DFT-r2SCAN gives Ag$_4$HgSi$_2$S$_7$ (space group Cc, No. 9) an energy offset between the first and second valence bands of 0.23 eV.
r2SCAN+rVV10 gives Cs2PtSb2 (space group Cmcm) an energy offset between the first and second valence bands of 0.00 eV.
DFT-r2SCAN predicts that Sr2ScSbO6 (space group C2/m) has an energy offset between the first and second valence bands of 0.07 eV.
DFT-r2SCAN gives calcium palladium fluoride (CaPdF$_4$) (space group I$\bar{4}$m2, No. 119) an energy offset between the first and second valence bands of 0.19 eV.
r2SCAN+rVV10 gives lithium thallium silver telluride (LiTl$_2$AgTe$_4$) (space group I$\bar{4}$, No. 82) an energy offset between the first and second valence bands of 0.00 eV.
DFT-r2SCAN gives rubidium lanthanum vanadium oxide (Rb$_3$LaV$_2$O$_8$) (space group P2$_1$/m, No. 11) an energy offset between the first and second valence bands of 0.00 eV.
r2SCAN+rVV10 predicts that BaYCuTeS$_2$ (space group Cmcm, No. 63) has an energy offset between the first and second valence bands of 0.20 eV.
r2SCAN+rVV10 predicts that sodium barium calcium bromide (Na$_2$BaCaBr$_6$) (space group R3, No. 146) has an energy offset between the first and second valence bands of 0.01 eV.
r2SCAN+rVV10 predicts that CuH$_{10}$C$_{10}$P$_2$O$_2$I (space group C2, No. 5) has an energy offset between the first and second valence bands of 0.34 eV.
r2SCAN+rVV10 gives Tl$_2$AgICl$_4$ (space group P2/m, No. 10) an energy offset between the first and second valence bands of 0.00 eV.
DFT-r2SCAN gives KIF$_6$ (potassium hexafluoroiodate(V)) (space group R$\bar{3}$, No. 148) an energy offset between the first and second valence bands of 2.35 eV.
DFT-r2SCAN gives NaTlSiF$_6$ (space group P312, No. 149) an energy offset between the first and second valence bands of 1.15 eV.
DFT-r2SCAN predicts that Li$_2$O$_2$ (dilithium peroxide) (space group Pnma, No. 62) has an energy offset between the first and second valence bands of 0.00 eV.
r2SCAN+rVV10 gives RbAlThS4 (space group P21/m) an energy offset between the first and second valence bands of 0.38 eV.
DFT-r2SCAN gives cesium lithium rhodium fluoride (Cs$_2$LiRh$_3$F$_{12}$) (space group R$\bar{3}$m, No. 166) an energy offset between the first and second valence bands of 0.01 eV.
r2SCAN+rVV10 gives lithium thallium indium bromide (Li$_2$Tl$_3$InBr$_6$) (space group C2/m, No. 12) an energy offset between the first and second valence bands of 0.84 eV.
r2SCAN+rVV10 predicts that Cd2SiTe4 (space group I-42m) has an energy offset between the first and second valence bands of 0.00 eV.
r2SCAN+rVV10 predicts that potassium sodium zirconium sulfide (KNaZrS$_3$) (space group C2/c, No. 15) has an energy offset between the first and second valence bands of 0.01 eV.
r2SCAN+rVV10 predicts that SnReO4Cl (space group Pmn21) has an energy offset between the first and second valence bands of 0.00 eV.
r2SCAN+rVV10 gives barium calcium tin selenide (Ba$_2$CaSnSe$_4$) (space group P2/m, No. 10) an energy offset between the first and second valence bands of 1.02 eV.
r2SCAN+rVV10 predicts that BaCdOSe (space group P63mc) has an energy offset between the first and second valence bands of 0.00 eV.
r2SCAN+rVV10 predicts that AsCs2LiS4 (space group Cmc2_1) has an energy offset between the first and second valence bands of 0.00 eV.
r2SCAN+rVV10 gives RbAuCl2 (space group P63/mmc) an energy offset between the first and second valence bands of 0.00 eV.
DFT-r2SCAN gives ordered RuAs$_{1.5}$P$_{0.5}$ (space group Pm, No. 6) an energy offset between the first and second valence bands of 0.16 eV.